Calculated properties

RPBE predicts that GaN (gallium mononitride) (F4̄3m) (in tension along [111], other stresses relaxed) has a true stress at 1% tensile strain of 3.21 GPa, a true stress at 2.5% tensile strain of 7.84 GPa, a true stress at 5% tensile strain of 14.9 GPa, a true stress at 7.5% tensile strain of 20.8 GPa, a true stress at 10% tensile strain of 24.9 GPa and a true stress at 12.5% tensile strain of 26.2 GPa.